Formula; Symmetry; Functional; Result
ScMo2Al4; #139; MACE-MPA-0 (machine-learned potential); "modulus of rigidity (Hill average) 64.75 GPa; modulus of elasticity (Hill average) 165.2 GPa; elastic constant C11 186.4 GPa; elastic constant C12 96.04 GPa; elastic constant C13 64.79 GPa; elastic constant C33 287.0 GPa"
Nb3VCr2Co2; #107; PET-OMat-S (machine-learned potential); "modulus of rigidity (Hill average) 55.73 GPa; modulus of elasticity (Hill average) 152.5 GPa; highest Gamma-point phonon wavenumber of the calculated cell 287.9 cm⁻¹; formation energy referenced to the P4/mmm phases of V2CrCo and Nb2CrCo 24.28 meV atom⁻¹; Poisson's ratio (Hill) 0.368; polycrystalline longitudinal sound velocity 5.729 km s⁻¹"
Ba6Au2Al; #69; PET-OMAD-S (machine-learned potential); "modulus of rigidity (Hill average) 10.69 GPa; modulus of elasticity (Hill average) 26.44 GPa; Poisson's ratio (Hill) 0.237; polycrystalline longitudinal sound velocity 2.333 km s⁻¹; isotropic aggregate VS 1.369 km s⁻¹; Debye temperature (elastic) 131.8 K"
NiAu2; #139; MACE-MPA-0 (machine-learned potential); "modulus of rigidity (Hill average) 34.41 GPa; modulus of elasticity (Hill average) 95.52 GPa; elastic constant C11 189.7 GPa; elastic constant C12 116.6 GPa; elastic constant C13 131.2 GPa; elastic constant C33 150.2 GPa"
Sc2TiAs3; #139; SevenNet-0 (machine-learned potential); "modulus of rigidity (Hill average) 35.69 GPa; modulus of elasticity (Hill average) 94.62 GPa; elastic constant C11 138.4 GPa; elastic constant C12 87.36 GPa; elastic constant C13 49.12 GPa; elastic constant C33 165.7 GPa"
ordered W0.25Mo0.75C; #31; PET-OMAD-S (machine-learned potential); "modulus of rigidity (Hill average) 221.5 GPa; modulus of elasticity (Hill average) 544.5 GPa; Poisson's ratio (Hill) 0.229; polycrystalline longitudinal sound velocity 7.722 km s⁻¹; isotropic aggregate VS 4.577 km s⁻¹; Debye temperature (elastic) 695.8 K"
Y2SnTe4; #12; PET-MAD-S 1.6 (machine-learned potential); "modulus of rigidity (Hill average) 15.56 GPa; modulus of elasticity (Hill average) 39.46 GPa; Poisson's ratio (Hill) 0.268; polycrystalline longitudinal sound velocity 3.030 km s⁻¹; isotropic aggregate VS 1.706 km s⁻¹; Debye temperature (elastic) 171.4 K"
Fe13SnGe2; #123; PET-OMat-S (machine-learned potential); "modulus of rigidity (Hill average) 54.86 GPa; modulus of elasticity (Hill average) 143.7 GPa; highest Gamma-point phonon wavenumber of the calculated cell 300.2 cm⁻¹; formation energy referenced to the Pm-3m phases of Fe13Ge3 and Fe13Sn3 9.805 meV atom⁻¹; Poisson's ratio (Hill) 0.309"